crystal & system & functional & remark & log10 of the net rate per site in s⁻¹ at 250 °C, ignoring competing reactions & log10 of the net rate per site in s⁻¹ at 400 °C, ignoring competing reactions & log10 of the net rate per site in s⁻¹ at 550 °C, ignoring competing reactions \\
\hline
amorphous SiO$_{2}$ surface with an OH density of 4.1 nm⁻² & reaction O-H* + MoOF4 → O-MoOF3* + HF at a full inhibitor layer of bis(dimethylamino)dimethylsilane (bound by SiMe2(NMe2)2 + H* → SiC4H12N* + C2H7N; 2.1 per nm²), 1.45 nm² cell, gas at 10 Pa & transition-state theory on optB88-vdW//r2SCAN+rVV10 & not checked against measurements; one patch of a glass that a learned potential made; the slab has a lower form; with estimated vibrations & -2.4 & -2.1 & -1.8 \\